Task: estimate the DFT (r2SCAN) result for Ni at the Σ5 (310)[001] symmetric tilt grain boundary in bcc Mo (substituting for Mo 1.2 Å from the boundary plane, one solute atom per 0.78 nm²) (remark: this method missed its lab check).
Answer: solute segregation energy, referenced to a substitutional site in bulk Mo (negative values favour segregation) -0.75 eV